Simulation summary

O at the Σ5 (001) twist grain boundary in bcc Mo, most stable interstitial site, one solute atom per 0.99 nm² by r2SCAN (remark: this method missed its lab check) -> E_seg relative to an interstitial site in bulk Mo (negative if bound) -2.71 eV